Relaxed structures from a DFT study of an O vacancy holding one H in amorphous In-W oxide (In:W = 5:1)

They can include metastable forms and reference structures, such as a clean host or a free molecule. Learned potentials proposed many of the starting structures, and made any amorphous part.

A periodic cell (HIn50O104W10, charge +1), relaxed in r2SCAN:
165
Lattice="13.1715 0 0 0 13.1715 0 0 0 13.1715" pbc="T T T"
O 9.3 0.849 0.033
O 8.197 10.86 0.039
In 8.303 2.671 0.073
W 6.521 9.969 0.101
In 1.855 10.672 0.177
In 1.482 0.811 0.49
In 11.873 9.387 0.484
O 2.35 3.119 0.579
O 9.732 4.008 0.6
O 6.465 0.531 0.798
O 3.298 12.584 0.786
O 12.717 1.891 0.852
O 12.212 5.049 1.064
In 0.677 6.241 1.069
In 8.304 12.626 1.133
In 6.275 6.992 1.235
O 4.083 6.729 1.265
O 5.768 10.953 1.411
O 7.404 8.753 1.589
O 13.119 10.76 1.608
O 7.017 2.905 1.659
O 4.282 2.075 1.787
O 10.037 6.862 1.789
O 13.056 8.025 1.856
O 2.626 10.016 1.984
O 11.117 0.353 2.441
W 5.875 1.635 2.359
In 10.377 4.879 2.377
O 10.612 9.768 2.4
O 1.272 1.069 2.548
O 2.055 5.415 2.469
In 3.985 11.557 2.506
W 12.364 1.847 2.662
In 2.398 3.059 2.717
H 8.449 1.258 2.855
O 5.794 5.842 2.926
In 11.702 11.597 2.882
O 8.292 11.725 2.938
O 11.026 2.955 3.009
W 3.795 6.002 2.958
O 5.576 0.004 3.223
O 0.384 3.404 3.172
In 11.345 7.86 3.184
In 8.61 9.551 3.168
In 0.97 9.7 3.208
O 8.742 5.025 3.782
O 3.886 4.361 3.935
O 5.954 2.595 3.962
O 3.611 7.298 4.031
In 9.525 0.52 4.076
O 11.326 5.916 4.079
O 4.837 10.388 4.13
In 6.797 4.589 4.224
O 9.473 7.764 4.285
O 0.228 11.553 4.254
O 12.664 1.09 4.36
In 0.033 5.014 4.373
O 3.06 12.097 4.358
O 3.016 2.089 4.481
In 6.594 11.776 4.472
In 1.5 0.261 4.625
O 0.908 6.875 4.6
O 12.579 8.929 4.616
O 10.565 11.845 4.743
O 2.218 9.498 5.014
O 7.836 10.136 5.047
W 9.451 6.152 5.318
W 4.345 2.898 5.542
W 3.591 10.534 5.544
O 7.946 13.153 5.497
O 10.201 1.568 5.794
O 7.634 5.893 5.837
In 12.113 10.731 5.78
O 5.68 4.127 5.965
O 10.254 4.701 6.039
W 0.57 7.84 6.129
O 4.931 1.369 6.165
O 0.177 4.176 6.201
O 5.409 11.538 6.267
In 9.016 11.456 6.256
In 12.117 1.106 6.481
O 1.074 1.156 6.499
O 4.256 9.198 6.717
O 9.706 7.121 6.818
O 3.324 3.413 6.948
O 12.486 6.863 6.867
O 0.295 9.55 6.931
O 2.838 11.614 6.897
In 8.581 1.433 7.121
O 1.989 7.427 7.094
O 10.512 10.226 7.163
O 12.481 12.277 7.268
In 11.797 4.76 7.424
In 1.259 2.947 7.537
In 4.881 13.019 7.63
In 6.729 5.91 7.725
In 5.991 9.875 7.692
In 9.137 8.777 7.896
O 7.913 10.589 7.933
O 12.148 2.644 8.038
O 4.71 6.178 8.048
O 9.46 12.878 7.951
O 7.146 8 8.078
In 1.076 11.098 8.135
O 6.76 0.756 8.152
In 3.517 7.909 8.441
O 8.402 2.987 8.534
O 1.711 4.626 8.764
In 11.029 11.69 8.777
O 3.697 1.067 8.923
In 3.77 4.539 8.881
O 10.779 5.37 9.031
O 5.519 11.575 9.068
O 2.398 9.788 9.19
In 7.637 12.231 9.27
O 1.229 1.894 9.485
O 5.088 8.95 9.485
O 12.642 10.561 9.601
In 6.805 2.185 9.748
O 5.485 3.762 9.711
O 7.595 5.788 9.705
O 1.419 12.468 9.687
O 9.756 8.569 9.825
In 9.29 4.255 9.998
In 12.363 2.214 10.076
W 2.462 0.645 10.162
O 2.605 7.13 10.194
In 6.72 7.791 10.244
In 11.038 7.047 10.346
O 13.046 7.118 10.332
O 9.44 11.607 10.315
O 11.692 0.152 10.379
In 4.115 10.558 10.437
In 1.179 5.463 10.647
In 1.155 8.745 10.578
O 7.684 0.557 10.757
O 10.474 2.606 11.043
O 3.039 4.065 11.049
O 3.628 12.541 11.037
O 5.209 6.623 11.144
In 9.76 0.476 11.214
O 13.006 3.899 11.207
O 7.716 3.391 11.392
In 6.321 4.944 11.405
In 12.603 11.603 11.425
O 10.207 5.52 11.566
In 9.484 9.901 11.564
O 7.553 8.998 11.703
O 2.312 1.524 11.815
O 2.982 9.464 11.932
O 4.841 1.844 11.986
O 5.669 11.069 11.997
In 3.613 7.406 12.215
O 0.297 9.661 12.235
O 10.584 8.221 12.393
W 3.659 3.163 12.456
O 0.933 12.382 12.541
In 11.474 3.984 12.588
O 1.789 6.372 12.563
O 10.978 11.035 12.591
In 4.924 12.983 12.664
O 4.875 4.328 13.016
O 7.396 6.008 13.011
In 9.346 6.649 13.089
O 5.397 8.535 13.114

A periodic cell (HIn50O104W10, charge +1), relaxed in HSE06:
165
Lattice="13.1715 0 0 0 13.1715 0 0 0 13.1715" pbc="T T T"
O 9.27 0.838 0.023
O 8.174 10.863 0.031
In 8.331 2.68 0.06
W 6.512 9.974 0.096
In 1.837 10.648 0.183
In 1.487 0.786 0.5
In 11.864 9.384 0.479
O 2.381 3.088 0.583
O 9.748 4.005 0.597
O 6.424 0.482 0.809
O 3.284 12.563 0.811
O 12.75 1.871 0.88
O 12.215 5.05 1.038
In 0.661 6.252 1.05
In 8.268 12.625 1.12
O 4.124 6.728 1.233
In 6.293 7.003 1.237
O 5.739 10.908 1.411
O 7.038 2.835 1.635
O 7.41 8.759 1.582
O 13.092 10.741 1.617
O 4.296 2.05 1.798
O 10.045 6.839 1.777
O 13.026 8.017 1.841
O 2.591 10.02 1.992
W 5.877 1.614 2.361
In 10.378 4.873 2.373
O 2.075 5.46 2.403
O 10.601 9.764 2.41
O 11.158 0.363 2.47
In 3.968 11.531 2.523
O 1.283 1.075 2.558
W 12.393 1.846 2.672
In 2.408 3.049 2.716
H 8.49 1.277 2.876
O 5.795 5.83 2.901
W 3.796 5.996 2.918
In 11.688 11.592 2.881
O 8.285 11.737 2.92
O 11.075 2.971 3.002
O 5.593 0.002 3.239
O 0.417 3.421 3.187
In 11.333 7.856 3.173
In 8.599 9.578 3.152
In 0.948 9.713 3.217
O 8.74 5.027 3.794
O 5.957 2.601 3.942
O 3.861 4.352 3.878
O 3.626 7.276 3.996
In 9.532 0.512 4.089
O 11.316 5.917 4.071
In 6.793 4.601 4.211
O 4.832 10.415 4.151
O 9.464 7.753 4.263
O 0.205 11.545 4.25
O 12.696 1.111 4.371
In 13.167 4.994 4.403
O 3.043 12.093 4.363
O 3.041 2.081 4.474
In 6.585 11.783 4.492
In 1.507 0.264 4.635
O 0.897 6.835 4.635
O 12.587 8.91 4.612
O 10.558 11.834 4.735
O 2.234 9.492 4.996
O 7.836 10.156 5.023
W 9.437 6.171 5.309
W 4.347 2.899 5.527
O 7.958 13.145 5.508
W 3.572 10.531 5.559
O 10.221 1.548 5.807
O 7.626 5.898 5.837
In 12.108 10.733 5.779
O 5.649 4.151 5.909
O 10.249 4.744 6.045
W 0.552 7.83 6.131
O 4.954 1.406 6.186
O 0.157 4.188 6.234
In 9.016 11.45 6.247
O 5.379 11.563 6.287
In 12.138 1.106 6.488
O 1.08 1.179 6.496
O 4.265 9.213 6.726
O 9.66 7.16 6.789
O 3.326 3.42 6.922
O 12.48 6.872 6.883
O 0.278 9.549 6.913
O 2.774 11.564 6.88
In 8.613 1.427 7.131
O 1.969 7.455 7.101
O 10.503 10.239 7.158
O 12.472 12.28 7.258
In 11.77 4.745 7.437
In 1.266 2.958 7.541
In 4.939 13.052 7.647
In 6.743 5.992 7.718
In 5.976 9.905 7.719
In 9.141 8.799 7.916
O 7.905 10.601 7.918
O 9.46 12.87 7.951
O 12.154 2.64 8.051
O 4.724 6.183 8.059
O 7.149 8.043 8.12
O 6.792 0.773 8.156
In 1.049 11.06 8.158
In 3.507 7.905 8.441
O 8.44 2.981 8.538
O 1.757 4.607 8.774
In 11.024 11.704 8.769
O 3.696 1.031 8.928
In 3.804 4.528 8.867
O 10.768 5.384 9.033
O 5.54 11.59 9.084
O 2.373 9.774 9.224
In 7.662 12.239 9.267
O 1.235 1.884 9.488
O 5.062 8.96 9.485
O 12.612 10.605 9.602
In 6.847 2.205 9.739
O 5.477 3.732 9.743
O 7.574 5.797 9.693
O 1.424 12.47 9.671
O 9.811 8.588 9.816
In 9.289 4.272 9.996
In 12.369 2.219 10.083
W 2.456 0.634 10.155
O 2.621 7.115 10.193
In 11.056 7.053 10.344
O 13.058 7.106 10.344
In 6.686 7.802 10.265
O 9.448 11.613 10.314
O 11.693 0.173 10.408
In 4.1 10.555 10.447
In 1.197 5.454 10.639
In 1.191 8.7 10.629
O 7.728 0.581 10.722
O 10.484 2.629 11.045
O 3.602 12.52 11.044
O 3.033 4.041 11.06
In 9.771 0.491 11.216
O 12.999 3.916 11.187
O 5.208 6.615 11.153
O 7.731 3.412 11.393
In 6.322 4.945 11.405
In 12.594 11.602 11.432
O 10.202 5.544 11.559
In 9.484 9.903 11.552
O 7.553 9.022 11.675
O 2.299 1.493 11.813
O 4.816 1.805 11.99
O 2.984 9.441 11.952
O 5.649 11.067 12.01
In 3.623 7.388 12.232
O 0.292 9.654 12.23
W 3.661 3.136 12.447
O 10.568 8.229 12.399
O 1.773 6.401 12.549
In 11.468 4.028 12.558
O 10.978 11.014 12.581
O 0.914 12.356 12.572
In 4.881 12.963 12.679
O 4.884 4.285 12.992
O 7.402 6.03 13.004
In 9.346 6.662 13.087
O 5.428 8.528 13.089

A periodic cell (HIn50O104W10, net moment 1 μB), relaxed in r2SCAN:
165
Lattice="13.1715 0 0 0 13.1715 0 0 0 13.1715" pbc="T T T"
In 1.804 10.662 0.177
In 9.679 6.43 0.261
In 1.679 0.82 0.467
O 2.489 3.037 0.585
In 11.761 9.51 0.583
O 9.669 3.755 0.675
O 11.815 5.533 0.705
O 6.728 0.693 0.827
O 12.746 1.948 0.847
O 3.371 12.73 0.795
In 0.44 6.455 0.86
O 4.165 6.897 0.991
In 6.303 7.031 1.018
O 5.574 11.188 0.952
In 8.609 12.525 1.21
O 7.087 8.946 1.494
O 13.07 10.918 1.643
O 4.566 2.083 1.742
O 7.345 2.954 1.881
O 9.55 7.58 1.915
O 12.937 8.146 1.884
O 2.577 10.078 1.976
O 1.983 5.817 2.129
O 10.254 0.016 2.361
In 3.999 11.587 2.448
W 6.112 1.622 2.525
O 10.643 9.93 2.544
O 1.514 1.211 2.572
W 12.81 2.193 2.618
In 2.828 2.976 2.711
In 9.378 3.53 2.732
W 3.662 6.21 2.696
O 5.727 6.092 2.789
O 7.947 11.418 2.823
In 11.65 11.806 2.953
H 7.845 0.981 3.132
O 11.515 3.367 3.064
In 8.589 9.4 3.085
O 5.587 0.008 3.25
O 0.825 3.555 3.225
In 11.218 7.884 3.203
In 0.879 9.723 3.174
O 3.838 4.566 3.618
O 12.408 0.826 3.693
O 8.549 5.106 3.769
O 3.498 7.48 3.81
O 5.968 2.718 4.042
O 4.811 10.392 4.045
In 9.441 0.598 4.18
In 6.528 4.88 4.214
O 11.137 6.06 4.201
O 0.196 11.526 4.302
O 3.06 12.131 4.296
In 12.865 4.958 4.36
In 6.624 11.66 4.45
O 9.379 7.835 4.477
In 1.391 0.11 4.606
O 3.263 2.078 4.574
O 0.783 6.734 4.58
O 12.567 8.875 4.633
O 2.199 9.527 4.932
O 10.633 11.97 4.951
O 7.87 10.074 5.145
W 9.404 6.161 5.328
W 3.567 10.525 5.486
O 7.936 13.093 5.583
W 4.436 2.849 5.725
O 10.118 1.752 5.778
O 7.528 5.928 5.848
In 12.091 10.631 5.811
O 5.442 4.352 5.961
O 10.164 4.637 5.994
W 0.52 7.726 6.102
O 0.668 1.243 6.157
O 0.053 4.161 6.181
O 5.386 11.536 6.205
In 9.02 11.419 6.335
O 5.325 1.504 6.4
In 11.787 0.864 6.721
O 4.243 9.206 6.661
O 2.768 11.604 6.801
O 12.461 6.789 6.918
O 9.644 6.986 6.927
O 0.299 9.442 6.929
O 2.006 7.348 6.99
O 3.273 3.195 7.072
In 8.559 1.325 7.216
O 10.497 10.145 7.217
O 12.601 12.113 7.333
In 11.668 4.693 7.421
In 1.114 2.877 7.468
In 6.005 9.852 7.634
In 4.997 12.984 7.614
In 6.682 5.915 7.742
O 10.005 13.032 7.745
In 9.099 8.726 7.907
O 12.103 2.569 8.074
O 4.657 6.145 8.084
O 7.11 8.011 8.075
O 7.893 10.657 8.076
In 1.104 11.004 8.121
O 6.887 0.497 8.353
In 3.466 7.894 8.397
O 8.328 2.911 8.562
O 1.647 4.526 8.775
In 11.062 11.543 8.823
O 3.764 0.961 8.914
In 3.718 4.503 8.927
O 5.333 11.465 8.99
O 10.782 5.285 9.106
O 2.38 9.714 9.175
O 1.248 1.75 9.366
O 5.042 8.906 9.464
O 5.472 3.723 9.709
O 7.588 5.786 9.683
O 12.688 10.45 9.678
O 1.497 12.351 9.718
In 6.747 2.104 9.793
O 9.819 8.559 9.811
In 7.294 11.959 9.789
In 9.262 4.181 9.998
In 12.423 2.161 10.106
O 2.548 7.105 10.136
W 2.523 0.561 10.155
O 12.976 7.081 10.303
In 6.659 7.784 10.252
O 9.399 11.607 10.261
O 11.75 0.089 10.371
In 10.966 6.975 10.462
In 4.081 10.523 10.453
In 1.102 5.433 10.614
In 1.043 8.734 10.566
O 7.626 0.554 10.93
O 10.479 2.548 10.974
In 9.777 0.425 11.129
O 3.075 4.099 11.082
O 5.205 6.555 11.144
O 3.655 12.53 11.126
O 13.007 3.817 11.294
O 7.698 3.337 11.385
In 6.42 4.96 11.414
In 12.645 11.603 11.449
O 7.558 9.14 11.525
In 9.557 9.838 11.536
O 10.091 5.424 11.617
O 6 11.286 11.633
O 2.332 1.561 11.73
O 4.906 1.797 11.935
O 2.912 9.482 11.903
In 3.558 7.404 12.1
O 0.251 9.644 12.304
W 3.759 3.137 12.419
O 10.637 8.169 12.434
O 1.69 6.421 12.457
O 10.962 11.072 12.547
In 11.366 3.916 12.588
O 0.958 12.422 12.57
O 5.394 8.7 12.727
In 5.128 12.95 12.729
O 7.573 6.089 12.94
O 4.981 4.276 13.012
O 9.423 0.771 13.104
W 6.582 10.003 13.124
In 8.156 2.388 13.153
O 8.283 10.837 13.156

A periodic cell (HIn50O104W10, net moment 1 μB), relaxed in HSE06:
165
Lattice="13.1715 0 0 0 13.1715 0 0 0 13.1715" pbc="T T T"
In 8.249 2.517 0.032
In 1.773 10.603 0.18
In 1.876 0.757 0.305
In 9.739 6.365 0.272
O 2.655 3.191 0.468
In 11.722 9.491 0.611
O 11.895 5.534 0.714
O 12.319 2.208 0.81
O 9.69 3.894 0.758
O 3.463 12.696 0.76
O 6.673 0.626 0.878
In 0.476 6.495 0.864
O 4.289 6.918 0.966
In 6.411 6.977 1.023
O 5.567 11.114 0.959
In 8.512 12.534 1.24
O 7.132 8.909 1.443
O 13.016 10.896 1.665
O 4.541 2.05 1.798
O 7.359 2.879 1.891
O 9.585 7.531 1.894
O 12.914 8.149 1.9
O 2.533 10.116 1.99
O 2.057 6.013 2.108
O 1.433 1.453 2.156
In 3.992 11.59 2.446
O 10.14 13.094 2.4
W 6.091 1.581 2.517
W 12.817 2.21 2.504
In 2.799 3.045 2.632
O 10.619 9.903 2.587
W 3.745 6.266 2.677
In 9.468 3.509 2.808
O 5.808 6.083 2.779
O 7.841 11.351 2.812
In 11.625 11.814 2.96
O 0.827 3.628 3.13
In 8.578 9.41 3.122
H 7.797 0.923 3.196
O 11.594 3.375 3.25
In 11.188 7.848 3.209
In 0.823 9.703 3.166
O 5.548 13.154 3.278
O 12.425 0.768 3.434
O 3.862 4.603 3.493
O 8.562 5.06 3.811
O 3.67 7.475 3.854
O 5.972 2.7 4.026
O 4.775 10.359 4.041
In 9.421 0.598 4.203
In 6.543 4.839 4.203
O 11.111 6.071 4.282
O 3.045 12.097 4.296
In 12.827 4.891 4.358
O 9.293 7.816 4.436
O 0.139 11.447 4.353
O 3.248 2.156 4.502
In 6.604 11.68 4.474
O 0.757 6.662 4.621
O 12.543 8.809 4.648
O 2.216 9.463 4.855
O 10.6 11.94 4.961
O 7.825 10.105 5.19
In 1.393 12.87 5.219
W 9.377 6.168 5.338
W 3.545 10.465 5.437
O 7.928 13.094 5.624
W 4.412 2.833 5.678
O 10.116 1.734 5.796
In 12.013 10.559 5.819
O 5.376 4.348 5.889
O 7.502 5.917 5.851
O 10.095 4.663 6.061
W 0.489 7.677 6.107
O 0.609 1.27 6.188
O 0.005 4.144 6.203
O 5.304 11.545 6.206
O 5.299 1.482 6.335
In 8.996 11.426 6.353
O 4.193 9.26 6.702
O 2.506 11.563 6.656
In 11.76 0.886 6.79
O 9.603 7.052 6.894
O 0.249 9.402 6.911
O 3.268 3.167 7.044
O 12.458 6.761 6.96
O 1.989 7.37 6.991
In 8.584 1.345 7.24
O 10.457 10.169 7.251
O 12.607 12.098 7.275
In 11.634 4.688 7.431
In 1.106 2.919 7.482
In 5.987 9.891 7.65
In 5.114 13.024 7.612
In 6.705 6.002 7.738
O 10.024 13.06 7.772
In 9.095 8.744 7.959
O 12.084 2.579 8.122
O 4.679 6.149 8.071
O 7.102 8.071 8.095
O 7.875 10.687 8.103
In 1.015 10.893 8.176
O 6.929 0.54 8.368
In 3.45 7.879 8.407
O 8.394 2.897 8.614
O 3.738 0.916 8.822
O 1.691 4.533 8.754
In 11.041 11.579 8.836
In 3.758 4.494 8.884
O 5.343 11.496 8.992
O 10.766 5.315 9.102
O 2.342 9.682 9.224
O 1.242 1.751 9.348
O 5.016 8.932 9.446
O 1.506 12.36 9.635
O 7.594 5.823 9.655
O 12.618 10.505 9.686
In 6.812 2.119 9.832
O 5.462 3.671 9.765
O 9.86 8.551 9.826
In 7.306 11.951 9.829
In 9.337 4.163 10.038
W 2.525 0.551 10.073
In 12.433 2.166 10.141
O 2.597 7.074 10.139
O 13.006 7.06 10.293
In 6.639 7.835 10.264
O 9.413 11.62 10.286
O 11.749 0.111 10.438
In 11.002 6.971 10.484
In 4.078 10.535 10.463
In 1.137 5.418 10.603
In 1.122 8.635 10.677
O 7.65 0.543 10.924
O 10.513 2.549 11.048
O 3.108 4.184 11.018
O 5.241 6.567 11.123
O 3.624 12.549 11.089
In 9.781 0.429 11.201
O 13.038 3.828 11.282
O 7.757 3.361 11.4
In 6.488 4.995 11.358
O 7.575 9.182 11.494
In 9.57 9.828 11.538
In 12.621 11.586 11.473
O 2.36 1.602 11.644
O 10.177 5.399 11.631
O 5.978 11.298 11.619
O 4.928 1.763 11.918
O 2.918 9.467 11.916
In 3.62 7.394 12.111
W 3.848 3.19 12.301
O 0.232 9.626 12.307
O 1.678 6.558 12.427
O 10.645 8.162 12.441
O 5.414 8.736 12.638
O 10.957 11.046 12.565
O 0.969 12.372 12.571
In 11.448 3.887 12.66
In 5.175 12.945 12.69
O 5.099 4.27 12.913
O 7.633 6.092 12.893
O 9.347 0.804 13.148
W 6.591 9.987 13.139
O 8.248 10.891 13.123

A periodic cell (HIn50O104W10, charge -1), relaxed in r2SCAN:
165
Lattice="13.1715 0 0 0 13.1715 0 0 0 13.1715" pbc="T T T"
O 9.294 0.874 0.024
O 8.149 10.888 0.044
In 8.353 2.723 0.09
O 5.463 8.405 0.154
W 6.511 9.938 0.156
In 1.847 10.683 0.198
In 1.426 0.821 0.437
In 11.897 9.347 0.482
O 2.308 3.202 0.555
O 9.774 4.078 0.623
O 6.417 0.463 0.77
O 12.632 1.946 0.783
O 3.256 12.539 0.762
O 12.225 5.104 1.053
In 0.778 6.212 1.12
In 8.279 12.66 1.127
O 3.582 6.767 1.316
In 6.598 6.979 1.33
O 5.755 10.893 1.47
O 6.987 2.829 1.608
O 7.527 8.81 1.631
O 13.153 10.735 1.585
O 4.234 2.061 1.696
O 9.976 6.84 1.853
O 13.094 8.013 1.862
O 2.628 10.015 2.008
W 5.814 1.627 2.331
O 11.093 0.289 2.378
O 10.669 9.733 2.395
O 1.226 1.039 2.46
In 10.409 4.87 2.486
In 3.969 11.566 2.518
W 12.311 1.839 2.632
In 2.333 3.07 2.696
O 1.896 5.305 2.673
H 8.421 1.199 2.796
O 5.701 5.889 2.76
In 11.746 11.579 2.863
O 8.303 11.723 2.919
O 10.889 2.851 2.962
W 3.868 6.024 2.964
O 0.256 3.321 3.157
In 11.381 7.819 3.197
In 8.695 9.595 3.212
In 0.978 9.658 3.222
O 5.52 13.119 3.165
O 5.829 2.502 3.929
O 3.821 4.32 3.893
O 8.732 5.044 3.874
In 9.516 0.446 4.021
O 11.533 5.883 4
O 3.704 7.271 4.102
O 4.816 10.378 4.157
O 0.244 11.54 4.241
O 12.644 1.024 4.29
In 0.284 5.095 4.268
O 9.487 7.748 4.301
O 2.9 2.069 4.434
In 6.569 11.748 4.44
O 3.042 12.087 4.38
In 1.512 0.299 4.579
O 1.013 7.026 4.617
O 12.561 8.951 4.631
O 10.54 11.754 4.69
In 7.626 3.588 5.071
O 2.203 9.506 5.066
O 7.834 10.127 5.053
W 9.361 6.193 5.376
O 7.914 13.096 5.425
W 4.312 2.951 5.46
W 3.579 10.553 5.575
O 10.252 1.442 5.731
In 12.098 10.755 5.776
O 5.642 4.076 5.974
O 10.271 4.768 6.02
O 7.662 5.807 6.018
O 4.802 1.381 6.114
O 0.24 4.242 6.118
W 0.594 7.899 6.153
In 8.993 11.49 6.259
O 5.397 11.552 6.274
In 12.129 1.109 6.442
O 1.057 1.164 6.468
O 12.491 6.902 6.834
O 9.716 7.198 6.849
O 4.247 9.214 6.759
In 8.482 1.584 6.944
O 3.272 3.475 6.881
O 0.274 9.598 6.949
O 2.829 11.624 6.934
O 1.974 7.468 7.169
O 10.489 10.282 7.181
In 11.852 4.83 7.346
O 12.47 12.302 7.256
In 1.255 2.974 7.47
In 4.874 13.071 7.606
In 5.974 9.909 7.724
In 6.719 5.916 7.85
In 9.128 8.826 7.931
O 7.898 10.617 7.942
O 9.382 12.973 7.921
O 12.177 2.7 7.983
O 6.722 0.824 8.132
O 4.699 6.187 8.066
O 7.138 8.026 8.126
In 1.048 11.104 8.171
In 3.531 7.918 8.476
O 8.482 2.991 8.621
In 3.767 4.51 8.831
O 1.707 4.619 8.755
In 10.985 11.786 8.754
O 3.706 1.121 8.938
O 10.82 5.384 8.983
O 5.502 11.615 9.072
O 2.378 9.797 9.243
In 7.638 12.311 9.219
O 1.223 1.9 9.448
O 5.087 8.974 9.516
O 12.572 10.622 9.572
In 6.841 2.231 9.738
O 5.542 3.842 9.65
O 1.433 12.49 9.683
O 7.635 5.841 9.79
O 9.739 8.566 9.859
In 12.35 2.238 10.022
In 9.366 4.26 10.02
W 2.456 0.684 10.152
O 2.655 7.101 10.218
O 13.073 7.125 10.231
In 11.066 7.052 10.314
In 6.724 7.823 10.286
O 9.42 11.626 10.318
O 11.672 0.176 10.354
In 4.093 10.571 10.452
In 1.175 5.451 10.627
In 1.227 8.674 10.655
O 7.66 0.579 10.758
O 3.074 4.064 11.034
O 3.626 12.562 11.03
O 10.509 2.601 11.09
In 9.737 0.506 11.199
O 13.054 3.852 11.203
O 5.23 6.66 11.216
O 7.728 3.415 11.418
In 6.347 4.975 11.431
In 12.568 11.587 11.408
O 10.365 5.456 11.533
In 9.471 9.894 11.585
O 7.528 9.021 11.741
O 2.295 1.548 11.812
O 4.822 1.869 11.994
O 3.002 9.431 11.985
O 5.582 10.985 12.067
O 0.299 9.668 12.214
In 3.621 7.37 12.333
O 10.61 8.182 12.395
W 3.66 3.194 12.475
O 1.692 6.418 12.501
O 0.897 12.378 12.514
O 10.969 11 12.604
In 11.598 3.862 12.678
In 4.894 12.975 12.66
O 4.865 4.382 13.025
O 7.524 5.992 12.991
In 9.538 6.474 13.106

A periodic cell (HIn50O104W10, charge -1), relaxed in HSE06:
165
Lattice="13.1715 0 0 0 13.1715 0 0 0 13.1715" pbc="T T T"
O 9.272 0.885 0.003
O 8.131 10.894 0.048
In 8.365 2.743 0.087
O 5.494 8.405 0.137
W 6.506 9.947 0.161
In 1.825 10.65 0.213
In 1.432 0.769 0.444
In 11.892 9.338 0.485
O 2.345 3.183 0.552
O 9.775 4.089 0.623
O 6.394 0.406 0.771
O 12.673 1.885 0.807
O 3.246 12.5 0.78
O 12.223 5.102 0.971
In 0.749 6.208 1.111
In 8.276 12.67 1.107
O 3.619 6.756 1.298
In 6.603 6.995 1.334
O 5.732 10.847 1.481
O 6.989 2.761 1.589
O 7.536 8.815 1.63
O 13.132 10.718 1.591
O 4.245 2.005 1.694
O 13.087 8.011 1.845
O 9.971 6.82 1.864
O 2.598 10.012 2.025
W 5.816 1.579 2.322
O 11.116 0.288 2.402
O 10.676 9.713 2.419
O 1.256 1.013 2.462
In 10.425 4.864 2.492
In 3.954 11.536 2.54
W 12.349 1.83 2.629
O 1.903 5.326 2.643
In 2.358 3.042 2.671
O 5.709 5.883 2.736
H 8.444 1.219 2.811
O 10.945 2.856 2.936
W 3.88 6.004 2.934
In 11.74 11.573 2.864
O 8.332 11.751 2.895
O 0.31 3.294 3.154
In 11.395 7.79 3.195
In 8.701 9.635 3.178
In 0.96 9.663 3.233
O 5.529 13.079 3.158
O 3.811 4.292 3.829
O 11.696 5.844 3.838
O 5.829 2.444 3.912
O 8.723 5.056 3.911
In 9.525 0.436 4.017
O 3.721 7.23 4.079
O 4.809 10.391 4.187
O 0.224 11.518 4.238
O 12.672 1.018 4.285
In 0.37 5.076 4.262
O 9.501 7.716 4.31
O 2.923 2.052 4.415
O 3.029 12.078 4.393
In 6.559 11.748 4.462
In 1.52 0.297 4.58
O 12.573 8.926 4.636
O 1.056 7.01 4.685
O 10.541 11.741 4.689
O 7.847 10.145 5.009
In 7.608 3.571 5.065
O 2.217 9.502 5.067
W 4.3 2.929 5.442
W 9.253 6.241 5.409
O 7.922 13.084 5.421
W 3.565 10.548 5.597
O 10.266 1.43 5.724
In 12.093 10.758 5.776
O 5.618 4.071 5.861
O 10.303 4.911 5.975
O 7.577 5.806 6.049
O 4.809 1.397 6.14
O 0.25 4.275 6.131
W 0.575 7.902 6.168
In 8.997 11.489 6.244
O 5.374 11.568 6.297
In 12.143 1.113 6.427
O 1.058 1.197 6.45
O 12.461 6.93 6.843
O 4.252 9.227 6.783
In 8.499 1.588 6.93
O 3.276 3.482 6.852
O 9.564 7.25 6.876
O 0.26 9.615 6.936
O 2.786 11.587 6.931
O 1.927 7.508 7.225
O 10.479 10.304 7.187
O 12.463 12.315 7.245
In 11.849 4.851 7.332
In 1.257 2.992 7.464
In 4.918 13.092 7.628
In 5.947 9.944 7.773
In 6.722 6.028 7.889
O 7.879 10.646 7.915
O 9.385 12.981 7.911
O 12.188 2.716 7.971
In 9.119 8.885 7.99
O 6.746 0.841 8.133
O 4.699 6.196 8.087
O 7.122 8.096 8.214
In 1.028 11.084 8.19
In 3.513 7.919 8.49
O 8.503 3.004 8.61
In 10.984 11.817 8.745
In 3.793 4.496 8.821
O 1.749 4.602 8.765
O 3.706 1.091 8.949
O 10.816 5.396 8.969
O 5.519 11.633 9.097
In 7.664 12.33 9.21
O 2.348 9.797 9.283
O 1.229 1.892 9.446
O 5.043 8.988 9.543
O 12.55 10.67 9.573
In 6.877 2.254 9.722
O 5.531 3.816 9.683
O 1.44 12.497 9.667
O 7.609 5.867 9.803
O 9.81 8.6 9.869
In 12.355 2.248 10.002
In 9.36 4.28 10.001
W 2.449 0.678 10.148
O 2.652 7.099 10.228
In 11.077 7.052 10.309
O 13.077 7.111 10.26
In 6.667 7.846 10.345
O 9.428 11.634 10.314
O 11.67 0.201 10.369
In 4.061 10.572 10.476
In 1.193 5.445 10.625
O 7.705 0.611 10.719
In 1.234 8.648 10.688
O 3.071 4.034 11.038
O 3.602 12.546 11.038
O 10.519 2.63 11.068
In 9.748 0.533 11.191
O 13.037 3.873 11.16
O 5.214 6.646 11.242
O 7.742 3.434 11.418
In 6.351 4.976 11.439
In 12.553 11.583 11.417
O 10.328 5.485 11.516
In 9.476 9.901 11.585
O 7.536 9.048 11.731
O 2.275 1.518 11.814
O 4.796 1.822 11.994
O 2.993 9.412 12.013
O 5.567 10.979 12.084
O 0.286 9.655 12.212
In 3.611 7.359 12.347
O 10.592 8.187 12.418
W 3.666 3.163 12.46
O 1.695 6.408 12.508
O 0.888 12.338 12.526
In 11.563 3.924 12.606
O 10.969 10.985 12.605
In 4.856 12.951 12.676
O 4.883 4.327 13
O 7.523 6.018 12.994
In 9.532 6.487 13.119
